When the reaction Ni(acac)2* → Ni(acac)* + acac* on Ni/Si-terminated NiSi(111) precovered with 1.3 acac per nm² (1.54 nm² cell, acac: acetylacetonate) is calculated with RPBE//rev-vdW-DF2 (remark: the saddle has no imaginary mode on a rigid slab; it binds differently on the clean surface; DFT didn't follow the whole path; the clean surface's value is doubtful), the ETS(covered) − ETS(clean), both relative to the gas phase is 0.74 eV.